| Compound | Space group | Case | Functional | Remark | Result | expt. |
|---|---|---|---|---|---|---|
| CdK2SiSe4 | I-42m | - | BEEF-vdW | - | min. optical phonon freq. at Γ (imag. as negative) 58.69 1/cm | - |
| ordered Mg0.25Cd0.25Hg0.5Se | I-42m | +0.8% uniaxial deformation along [100] | PBEsol | - | min. optical phonon freq. at Γ (imag. as negative) 23.37 1/cm | - |
| MoNaLiSe4 | I-4 | - | PBEsol | - | min. optical phonon freq. at Γ (imag. as negative) -27.12 1/cm; mean electronic dielectric constant ε_∞ 4.932; orientationally averaged refractive index in the long-wavelength limit 2.221 | - |
| Ca2Sr6N4Se | R3m | +0.8% (0001) biaxial strain | PBEsol | - | min. optical phonon freq. at Γ (imag. as negative) 58.48 1/cm | - |
| ThCaLi2Te4 | P2/m | - | HSE06 | - | min. optical phonon freq. at Γ (imag. as negative) 47.17 1/cm | - |
| beta-TeO3 | - | - | r2SCAN | - | min. optical phonon freq. at Γ (imag. as negative) 228.8 1/cm; κ_l,avg (300 K) 60.39 W m⁻¹ K⁻¹; κ_ph(300 K) perpendicular to the c axis 51.39 W m⁻¹ K⁻¹; c-axis lattice thermal conductivity at 300 K 78.38 W m⁻¹ K⁻¹; directionally averaged lattice thermal conductivity at 300 K without isotope scattering 62.72 W m⁻¹ K⁻¹ | - |
| PbGe2Si5 | Pmm2 | - | PBEsol | - | min. optical phonon freq. at Γ (imag. as negative) 47.50 1/cm | - |
| B2NP | R3m | +0.75% biaxial strain in the (0001) plane | PBEsol | - | min. optical phonon freq. at Γ (imag. as negative) 190.5 1/cm | - |
| ScZrRuFe | F-43m | -1.5% biaxial strain in the (001) plane | PBEsol | - | min. optical phonon freq. at Γ (imag. as negative) 180.7 1/cm | - |
| MgHgZn2S4 | R3m | +2.4% biaxial strain in the (0001) plane | r2SCAN | - | min. optical phonon freq. at Γ (imag. as negative) 30.30 1/cm | - |
| Sc2O3 | C2/m | - | PBEsol | - | min. optical phonon freq. at Γ (imag. as negative) 99.90 1/cm | - |
| SnHgCu2S4 | I-42m | - | r2SCAN | - | min. optical phonon freq. at Γ (imag. as negative) 44.51 1/cm | - |
| ZnLiCsF6 | P312 | [11-20]–[1-100] shear strain: +4.5% | r2SCAN | - | min. optical phonon freq. at Γ (imag. as negative) 55.92 1/cm | - |
| Sn2Co2Ge | P-3m1 | - | SevenNet-0 (machine-learned potential) | doubtful: it relaxed to a cell whose proportions differ from the given one's by over 8% | min. optical phonon freq. at Γ (imag. as negative) 81.83 1/cm | - |
| ordered YInSe2.5S0.5 | Cm | -1.5% uniaxial deformation along [001] | rVV10 | - | min. optical phonon freq. at Γ (imag. as negative) 28.09 1/cm | - |
| HfZr2AlC4 | Pmmm | - | PBEsol | - | min. optical phonon freq. at Γ (imag. as negative) 136.0 1/cm; λ_ep 0.484; electron mean free path λ (300 K) 6.707 nm | - |
| Ni2PtHf | P4/mmm | cell parameters taken from HfPtPd2 | SevenNet-0 (machine-learned potential) | - | min. optical phonon freq. at Γ (imag. as negative) 59.27 1/cm | - |
| LaCoO3 | Imma | - | r2SCAN | - | min. optical phonon freq. at Γ (imag. as negative) 55.16 1/cm | - |
| OsSi4As4 | P1 | on the lattice of OsSi4P4 | PBEsol | - | min. optical phonon freq. at Γ (imag. as negative) 124.9 1/cm; mean electronic dielectric constant ε_∞ 16.17; orientationally averaged refractive index in the long-wavelength limit 4.021 | - |
| ordered Mg0.75Zn0.25Se | R-3m | - | PET-OMAD-S (machine-learned potential) | - | min. optical phonon freq. at Γ (imag. as negative) 50.40 1/cm | - |
| beta-V2O5 | - | +1.2% (001) biaxial strain | PET-OMAD-S+D3(BJ) (machine-learned potential) | - | min. optical phonon freq. at Γ (imag. as negative) 93.54 1/cm | - |
| Mo4Nb2TaTi | R-3m | - | PBEsol | - | min. optical phonon freq. at Γ (imag. as negative) 128.4 1/cm; basal-plane resistivity due to electron-phonon scattering at 300 K 10.40 uOhm cm; ρ_c (phonon-limited, 300 K) 10.23 uOhm cm; λ_ep 0.508; electron mean free path λ (300 K) 7.251 nm | - |
| Ga3Ag2Ca | P6/mmm | - | HSE06 | - | min. optical phonon freq. at Γ (imag. as negative) 37.00 1/cm | - |
| BaAsO3 | Fm-3m | - | MACE-MPA-0 (machine-learned potential) | - | min. optical phonon freq. at Γ (imag. as negative) -213.6 1/cm | - |
| Cu2ZnY3 | P4/mmm | - | HSE12 | - | min. optical phonon freq. at Γ (imag. as negative) 71.92 1/cm | - |
| CuK3C4N4 | R3c | - | r2SCAN | - | min. optical phonon freq. at Γ (imag. as negative) 47.96 1/cm; mean electronic dielectric constant ε_∞ 2.487; orientationally averaged refractive index in the long-wavelength limit 1.577; optical birefringence (extraordinary minus ordinary) -0.009 | refractive index = 1.5215 (at 589 nm, 298 K) |
| ordered NaBa0.5Sr0.5As | P-4m2 | - | PBEsol+D3 | - | min. optical phonon freq. at Γ (imag. as negative) 60.80 1/cm | - |
| ZrSc4Mg | P4/mmm | - | MACE-MPA-0 (machine-learned potential) | - | min. optical phonon freq. at Γ (imag. as negative) 83.30 1/cm | - |
| VSe2 | R3m | - | LDA | - | min. optical phonon freq. at Γ (imag. as negative) 132.7 1/cm | - |
| SnAl2Ru3 | P-3m1 | cell parameters taken from Fe3Al2Sn | r2SCAN | - | min. optical phonon freq. at Γ (imag. as negative) 151.7 1/cm | - |
| CdPt3 | Pm-3m | - | r2SCAN | - | min. optical phonon freq. at Γ (imag. as negative) 110.9 1/cm | - |
| H3BOF4 | P-1 | at 4.5 GPa | rVV10 | - | min. optical phonon freq. at Γ (imag. as negative) 101.3 1/cm | - |